Simulation summary

We ran HSE06 (partly with r2SCAN force constants) + T-matrix and Boltzmann transport on Se on N's site in wurtzite GaN (P63mc) (charge +1, no free-carrier scattering, 1e20 defects/cm³, averaged over directions) (remark: the same calculation in r2SCAN missed its lab check on dopants that give free carriers) and found that its lattice thermal conductivity at 300 K (with only the defect's mass change) is 166 W/(m K).
When iron replacing indium in IGZO (R3m, #160) (ordered model, charge +2, 3 unpaired electrons, no free-carrier scattering, 1e20 defects/cm³, averaged over directions) is calculated with r2SCAN + T-matrix and Boltzmann transport (remark: this method missed its lab check on dopants that give free carriers; the defect's scattering is probably a little low; leaves out scattering by the defect's spin or reorientation; the change in the bonds probably reaches beyond the atoms calculated; the real, disordered material conducts heat much less well), the lattice thermal conductivity at 300 K (free paths limited by boundaries to 20 nm) is 4.87 W/(m K), the lattice thermal conductivity at 300 K (free paths limited by boundaries to 100 nm) is 8.13 W/(m K) and the lattice thermal conductivity at 300 K (free paths limited by boundaries to 1000 nm) is 13.7 W/(m K).
When B on Be's site in wurtzite BeO (P63mc) (charge -1, B relaxed off the site, no free-carrier scattering, 1e20 defects/cm³, averaged over directions) is calculated with PBEsol (partly with r2SCAN force constants) + T-matrix and Boltzmann transport (remark: the same calculation in r2SCAN missed its lab check on dopants that give free carriers; the defect's scattering is probably a little low), the lattice thermal conductivity at 300 K (with only the defect's force-constant change) is 146 W/(m K).
When arsenic at an interstitial site in beta-trisilicon tetranitride (P6₃/m, #176) (charge +2, 1 unpaired electron, no free-carrier scattering, 1e20 defects/cm³, averaged over directions) is calculated with r2SCAN + T-matrix and Boltzmann transport (remark: this method missed its lab check on dopants that give free carriers; the defect's scattering is probably a little low; leaves out scattering by the defect's spin or reorientation; this method makes the pure crystal's conductivity far too high; rough, as an atom is too loosely held to be harmonic), the lattice thermal conductivity at 300 K (with only the defect's force-constant change, as if it had no mass) is 125 W/(m K).
When a substitutional arsenic dopant in cubic diamond (carbon) (charge +1, no free-carrier scattering) is calculated with PBEsol (partly with r2SCAN force constants) + T-matrix and Boltzmann transport (remark: the same calculation in r2SCAN missed its lab check on dopants that give free carriers; rough, as it's largely extrapolated to long waves; from a small supercell, whose images affect the defect strongly), the lattice thermal conductivity at 300 K (1e21 defects/cm³) is 171 W/(m K).
When zinc replacing silicon in beta-carborundum (charge -2, no free-carrier scattering) is calculated with PBEsol (partly with r2SCAN force constants) + T-matrix and Boltzmann transport (remark: the same calculation in r2SCAN missed its lab check on dopants that give free carriers; the defect's scattering is probably a little low; may not be converged in the phonon mesh), the lattice thermal conductivity at 300 K (1e17 defects/cm³) is 480 W/(m K), the lattice thermal conductivity at 300 K (1e18 defects/cm³) is 461 W/(m K), the lattice thermal conductivity at 300 K (1e19 defects/cm³) is 379 W/(m K), the lattice thermal conductivity at 300 K (1e20 defects/cm³) is 222 W/(m K) and the lattice thermal conductivity at 300 K (1e21 defects/cm³) is 99.1 W/(m K).
When Sb on B's site in BN (F-43m) (neutral, 1e20 defects/cm³) is calculated with HSE06 (partly with r2SCAN force constants) + T-matrix and Boltzmann transport (remark: the same calculation in r2SCAN missed its lab check; from a small supercell, whose images affect the defect strongly), the lattice thermal conductivity at 300 K (with only the defect's mass change) is 346 W/(m K) and the lattice thermal conductivity at 300 K (with only the defect's force-constant change) is 340 W/(m K).
We ran HSE06 (partly with r2SCAN force constants) + T-matrix and Boltzmann transport on a substitutional sulfur dopant in elemental silicon (charge +1, 1 unpaired electron, no free-carrier scattering) (remark: the same calculation in r2SCAN missed its lab check on dopants that give free carriers; leaves out scattering by the defect's spin or reorientation; rough, as it's largely extrapolated to long waves; from a small supercell, whose images affect the defect strongly) and found that its lattice thermal conductivity at 300 K (1e21 defects/cm³) is 21.7 W/(m K).
When rhenium replacing aluminum in aluminium nitride (neutral, 1e20 defects/cm³, averaged over directions) is calculated with r2SCAN + T-matrix and Boltzmann transport (remark: this method missed its lab check), the lattice thermal conductivity at 300 K (with only the defect's mass change) is 121 W/(m K) and the lattice thermal conductivity at 300 K (with only the defect's force-constant change) is 202 W/(m K).
When carbon at an interstitial site in sapphire (aluminum(III) oxide) (charge +4, no free-carrier scattering, 1e20 defects/cm³) is calculated with HSE06 (partly with r2SCAN force constants) + T-matrix and Boltzmann transport (remark: the same calculation in r2SCAN missed its lab check on dopants that give free carriers; the defect's scattering is probably a little low), the lattice thermal conductivity at 300 K (perpendicular to c) is 27.5 W/(m K) and the lattice thermal conductivity at 300 K (along c) is 28.1 W/(m K).
When iron replacing magnesium in magnesium monoxide (charge +1, 5 unpaired electrons, no free-carrier scattering, 1e20 defects/cm³) is calculated with HSE06 (partly with r2SCAN force constants) + T-matrix and Boltzmann transport (remark: the same calculation in r2SCAN missed its lab check on dopants that give free carriers; the defect's scattering is probably a little low; leaves out scattering by the defect's spin or reorientation), the lattice thermal conductivity at 300 K (with only the defect's force-constant change) is 51.7 W/(m K).
We ran HSE06 (partly with r2SCAN force constants) + T-matrix and Boltzmann transport on gold replacing indium in indium monophosphide (charge -2, no free-carrier scattering, 1e20 defects/cm³) (remark: the same calculation in r2SCAN missed its lab check on dopants that give free carriers; the defect's scattering is probably a little low) and found that its lattice thermal conductivity at 300 K (free paths limited by boundaries to 20 nm) is 3.68 W/(m K), its lattice thermal conductivity at 300 K (free paths limited by boundaries to 100 nm) is 7.80 W/(m K) and its lattice thermal conductivity at 300 K (free paths limited by boundaries to 1000 nm) is 14.3 W/(m K).
When germanium is calculated with HSE06 (partly with r2SCAN force constants) + Boltzmann transport (3- and 4-phonon scattering) (remark: only informally compared with measurements), the lattice thermal conductivity at 300 K (isotopically pure) is 75.5 W/(m K).
We ran r2SCAN + T-matrix and Boltzmann transport on calcium replacing indium in indium monoarsenide (charge -1, no free-carrier scattering, 1e20 defects/cm³) (remark: this method missed its lab check on dopants that give free carriers; the defect's scattering is probably a little low; the host's gap nearly or wholly closes in this functional) and found that its lattice thermal conductivity at 300 K (free paths limited by boundaries to 20 nm) is 2.62 W/(m K), its lattice thermal conductivity at 300 K (free paths limited by boundaries to 100 nm) is 4.73 W/(m K) and its lattice thermal conductivity at 300 K (free paths limited by boundaries to 1000 nm) is 7.62 W/(m K).
When calcium replacing zinc in zinc monoxide (neutral, 1e20 defects/cm³, averaged over directions) is calculated with HSE06 (partly with r2SCAN force constants) + T-matrix and Boltzmann transport (remark: the same calculation in r2SCAN missed its lab check), the lattice thermal conductivity at 300 K (free paths limited by boundaries to 20 nm) is 10.2 W/(m K), the lattice thermal conductivity at 300 K (free paths limited by boundaries to 100 nm) is 19.4 W/(m K) and the lattice thermal conductivity at 300 K (free paths limited by boundaries to 1000 nm) is 31.8 W/(m K).
We ran PBEsol (partly with r2SCAN force constants) + T-matrix and Boltzmann transport on phosphorus replacing gallium in gallium monoarsenide (charge +1, 1 unpaired electron, no free-carrier scattering) (remark: the same calculation in r2SCAN missed its lab check on dopants that give free carriers; the defect's scattering is probably a little low; leaves out scattering by the defect's spin or reorientation; from a small supercell, whose images affect the defect strongly) and found that its lattice thermal conductivity at 300 K (1e17 defects/cm³) is 35.9 W/(m K), its lattice thermal conductivity at 300 K (1e18 defects/cm³) is 35.2 W/(m K), its lattice thermal conductivity at 300 K (1e19 defects/cm³) is 30.9 W/(m K), its lattice thermal conductivity at 300 K (1e20 defects/cm³) is 18.9 W/(m K) and its lattice thermal conductivity at 300 K (1e21 defects/cm³) is 7.27 W/(m K).
We ran HSE06 (partly with r2SCAN force constants) + T-matrix and Boltzmann transport on molybdenum replacing boron in cubic boron monoarsenide (charge +1, 2 unpaired electrons, no free-carrier scattering) (remark: the same calculation in r2SCAN missed its lab check on dopants that give free carriers; leaves out scattering by the defect's spin or reorientation; from a small supercell, whose images affect the defect strongly) and found that its lattice thermal conductivity at 300 K (1e17 defects/cm³) is 1570 W/(m K), its lattice thermal conductivity at 300 K (1e18 defects/cm³) is 1250 W/(m K), its lattice thermal conductivity at 300 K (1e19 defects/cm³) is 487 W/(m K) and its lattice thermal conductivity at 300 K (1e20 defects/cm³) is 119 W/(m K).
We ran HSE06 (partly with r2SCAN force constants) + T-matrix and Boltzmann transport on carbon replacing indium in bixbyite diindium trioxide (C2-symmetric In site, charge +1, C relaxed off the site, like an interstitial beside a vacancy, no free-carrier scattering) (remark: the same calculation in r2SCAN missed its lab check on dopants that give free carriers; the defect's scattering is probably a little low; rough, as it's largely extrapolated to long waves; rough, as an atom is too loosely held to be harmonic) and found that its lattice thermal conductivity at 300 K (1e21 defects/cm³) is 4.22 W/(m K).
When tin replacing antimony in aluminium antimonide (charge -1, no free-carrier scattering, 1e20 defects/cm³) is calculated with HSE06 (partly with r2SCAN force constants) + T-matrix and Boltzmann transport (remark: the same calculation in r2SCAN missed its lab check on dopants that give free carriers; the defect's scattering is probably a little low; the change in the bonds probably reaches beyond the atoms calculated), the lattice thermal conductivity at 300 K (with only the defect's force-constant change) is 55.1 W/(m K).
When calcium replacing hafnium in baddeleyite-type hafnium(IV) oxide (charge -2, no free-carrier scattering, 1e20 defects/cm³, axes a < b < c) is calculated with PBEsol (partly with r2SCAN force constants) + T-matrix and Boltzmann transport (remark: the same calculation in r2SCAN missed its lab check on dopants that give free carriers; the defect's scattering is probably a little low; the host's anharmonic force constants fit less well than usual), the lattice thermal conductivity at 300 K (along a) is 11.5 W/(m K), the lattice thermal conductivity at 300 K (along b) is 13.3 W/(m K) and the lattice thermal conductivity at 300 K (perpendicular to a and b) is 9.92 W/(m K).
When hydrogen replacing oxygen in monoclinic gallium sesquioxide (threefold (two tetrahedral Ga neighbors) O site, charge +1, no free-carrier scattering, 1e20 defects/cm³, axes b < c < a) is calculated with r2SCAN + T-matrix and Boltzmann transport (remark: this method missed its lab check on dopants that give free carriers; the defect's scattering is probably a little low), the lattice thermal conductivity at 300 K (along a) is 13.0 W/(m K), the lattice thermal conductivity at 300 K (along b) is 20.8 W/(m K) and the lattice thermal conductivity at 300 K (perpendicular to a and b) is 17.0 W/(m K).